compound  symmetry  system  functional  calculated minimum vertical band gap [eV]
monoclinic Cd2Sn2AsBiSb2  #5  using the Zn2Sn2AsBiSb2 cell parameters  HSE12s  0.290
β-Ge3N4  P63/m  -  LDA  2.181